First-principles data

InGaZnO4 (space group R3m) doped with 3.1×10²¹ cm⁻³ S on 6.25% of the O sites, crystal with Ga and Zn in separate layers, periodic array of neutral dopants, site beside 1 Ga and 3 Zn, at the undoped r2SCAN lattice, site symmetry 3m, no spin-orbit coupling
functional: LAK on r²SCAN geometries
remark: not checked against measurements; another form is close in energy, and other methods may prefer it
mean energy of the S p level in the valence band (above the valence band edge): -0.26 eV
bottom of the S p level in the valence band (above the valence band edge): -0.61 eV
top of the S p level in the valence band (above the valence band edge): 0.01 eV
filling of the S p level in the valence band: 100 %
share on S of the S p level in the valence band: 27 %